Calculated properties

Crystal & Space group & Case & Method & Remark & Electron affinity [eV] \\
\hline
Zn2GeO4 & I-42d, #122 & (110) surface, film thickness 12.6 Å & PBE+D3(BJ) & - & 5.41 \\
Bi2Sb4Se9 & - & two-dimensional crystal & GGA-PBEsol & - & 4.97 \\
GaAl4As5 (gallium aluminum arsenide) & Imm2, #44 & (100) surface, film thickness 6.1 Å & RPBE & - & 4.76 \\
GeBiSbTe4 & R3m, #160 & two-dimensional crystal, 2 layers thick & vdW-DF & doubtful & 5.15 \\